low-density a-InGaZnO4 (ρ = 5.53 g/cm³), O atom (bonded to 1 In, 1 Ga and 1 Zn; 2.55 Å from the defect) at an O vacancy (charge +2; the missing O was bonded to 2 Ga and 1 Zn; nearest metals Ga at 1.8 Å, Zn at 2.0 Å, Ga at 2.1 Å, Ga at 3.3 Å and Ga at 3.7 Å) by r²SCAN (remark: such values missed their lab check; a learned potential made the glass) -> ¹⁷O QCC (C_Q) 4.72 MHz, ηQ 0.65
amorphous oxide with a metal composition of In:Ga:Zn = 2:2:1, O atom (bonded to 3 In and 1 Ga; 4.00 Å from the defect) at interstitial H (charge -1; as a hydroxyl; nearest metals Ga at 2.4 Å, In at 2.4 Å, Zn at 2.5 Å, Zn at 2.7 Å and In at 3.1 Å) by r²SCAN (remark: such values missed their lab check; a learned potential made the glass; metals trap two of the electrons, and in HSE06 such forms are almost never as stable as charge +1; includes a lasting rearrangement of the glass) -> ¹⁷O QCC (C_Q) -2.88 MHz, ηQ 0.30
amorphous oxide with a metal composition of In:Ga:Zn = 3:1:2, O atom (bonded to 1 In, 1 Ga and 1 Zn; 3.30 Å from the defect) at an O vacancy holding one H (charge +1; as H on metal; the missing O was bonded to 3 In; nearest metals In at 2.0 Å, In at 2.3 Å, In at 2.5 Å, Zn at 3.6 Å and In at 3.7 Å) by r²SCAN (remark: such values missed their lab check; a learned potential made the glass) -> ¹⁷O QCC (C_Q) 4.67 MHz, ηQ 0.56
amorphous oxide with a metal composition of In:Ga:Zn = 1:1:2, O atom (bonded to 2 Ga and 1 Zn; 3.21 Å from the defect) at an O vacancy (charge +2; the missing O was bonded to 2 In and 2 Zn; nearest metals Zn at 1.7 Å, In at 2.6 Å, Ga at 3.0 Å, Zn at 3.1 Å and Zn at 3.2 Å) by LAK on r2SCAN geometries (remark: such values missed their lab check; a learned potential made the glass; includes a lasting rearrangement of the glass) -> ¹⁷O QCC (C_Q) 4.55 MHz